{"formula": "C49-TiSi2/Si(110) Schottky junction", "xc": "r2SCAN", "interfacial energy [J/m^2]": 1.40}
{"formula": "double-layer V2O5", "xc": "r2SCAN+rVV10", "remark": "this method failed a lab check: normal stiffness", "normal stiffness K_n [GPa/nm]": 131}
{"formula": "hexagonal tungsten carbide", "sg": "#187", "case": "partner: Ni(001), face: (0 0 1)", "xc": "r2SCAN", "W_adh with Ni(001) (DFT, r²SCAN) [J/m^2]": 5.84, "r2SCAN wetting ratio with Ni(001)": 1.14}
{"formula": "MgS(100)/BiGaO3(100) heterojunction, fit 2", "xc": "r2SCAN+rVV10 with HSE06 band edges", "VBO (MgS − BiGaO3) [eV]": 1.11, "CBO (MgS − BiGaO3) [eV]": 2.00}
{"formula": "I4/mcm TiSb2(110) on C2/c SrSiO3(10-1)", "xc": "r2SCAN+rVV10", "shortest interfacial contact distance [Å]": 1.89, "interface dipole potential [eV]": 1.35}
{"formula": "VGe2/Si(111) Schottky junction", "xc": "r2SCAN with HSE06 band edges", "n-SBH [eV]": 0.496, "p-SBH [eV]": 0.623}
{"formula": "PbI2(0001) [4H polytype]/InSe(0001) [P63/mmc] heterojunction, fit 2", "xc": "r2SCAN+rVV10 with HSE06 band edges", "VBO (PbI2 − InSe) [eV]": -0.844, "CBO (PbI2 − InSe) [eV]": 0.233}
{"formula": "RbF(100)/CoAl2O4(100) heterojunction", "xc": "r2SCAN+rVV10 with HSE06 band edges", "VBO (RbF − CoAl2O4) [eV]": -2.01, "CBO (RbF − CoAl2O4) [eV]": 0.645}
{"formula": "Mg3Sr electrode on a-HfSiO4", "xc": "r2SCAN with HSE06 band edges", "remark": "a learned potential made the glass; doubtful", "p-SBH [eV]": 5.10}
{"formula": "AlB2(10-11) on a SnF4(001) substrate", "xc": "r2SCAN+rVV10", "remark": "this method failed a lab check: work of separation", "W_sep [J/m^2]": 1.51}
{"formula": "hexagonal BN(0001) on a SbI3(0001) substrate", "xc": "r2SCAN+rVV10", "W_sep [J/m^2]": 0.256, "shortest interfacial contact distance [Å]": 3.68, "interface dipole potential [eV]": -0.165}
{"formula": "TiO(001) on an AlN(10-10) substrate", "xc": "r2SCAN+rVV10", "shortest interfacial contact distance [Å]": 1.87, "interface dipole potential [eV]": -0.326}
{"formula": "FeCo(110) on a trigonal Si3N4(10-10) substrate", "xc": "r2SCAN+rVV10", "shortest interfacial contact distance [Å]": 1.95, "interface dipole potential [eV]": 0.322}
{"formula": "NaF(100) on a CsH(100) substrate", "xc": "r2SCAN+rVV10", "W_sep [J/m^2]": 0.271, "shortest interfacial contact distance [Å]": 2.55, "interface dipole potential [eV]": 0.595}
{"formula": "Mg(0001) on an AlN(0001)A substrate", "xc": "r2SCAN+rVV10", "shortest interfacial contact distance [Å]": 1.97, "interface dipole potential [eV]": -1.02}
{"formula": "Nb6C5(11-1) contact on InP(110)", "xc": "r2SCAN+rVV10 with HSE06 band edges", "remark": "this method failed a lab check: a barrier's change between two metals on one substrate", "n-SBH [eV]": 0.558, "p-SBH [eV]": 0.824}
{"formula": "cubic CdS(110) on a CaS(100) substrate", "xc": "r2SCAN+rVV10", "W_sep [J/m^2]": 0.699, "shortest interfacial contact distance [Å]": 2.69, "interface dipole potential [eV]": 1.64}
{"formula": "TlBiTe2(10-14) on a SiC(110) [F-43m] substrate", "xc": "r2SCAN+rVV10", "W_sep [J/m^2]": 1.42, "shortest interfacial contact distance [Å]": 2.35, "interface dipole potential [eV]": -0.954}
{"formula": "TiN(001) on Zr-ended CaZrO3(010) (orthorhombic perovskite structure)", "xc": "r2SCAN+rVV10 with HSE06 band edges", "n-SBH [eV]": 1.40}
{"formula": "Mo(110)/LaPO4(010)", "xc": "r2SCAN+rVV10", "remark": "this method failed a lab check: a work of adhesion's change between two substrates", "W_sep [J/m^2]": 0.970, "W_adh (upper limit 2 × metal surface energy) [J/m^2]": 0.966, "Young–Dupré contact angle [deg]": 136}
{"formula": "LiBr(100) on a CdGeAs2(100) substrate", "xc": "r2SCAN+rVV10", "W_sep [J/m^2]": 0.226, "shortest interfacial contact distance [Å]": 2.99, "interface dipole potential [eV]": -0.232}
{"formula": "P63/mmc Hf(10-10) on 4H SiC(10-10)", "xc": "r2SCAN+rVV10", "remark": "this method failed a lab check: work of separation", "W_sep [J/m^2]": 4.37}
{"formula": "bcc W(110) on a CoSi2(110) substrate, fit 2", "xc": "r2SCAN+rVV10", "W_sep [J/m^2]": 4.89, "shortest interfacial contact distance [Å]": 2.51, "junction contact potential [eV]": 0.136}
{"formula": "La4Ti3O12(10-14) on a cubic C(100) substrate", "xc": "r2SCAN+rVV10", "shortest interfacial contact distance [Å]": 1.25}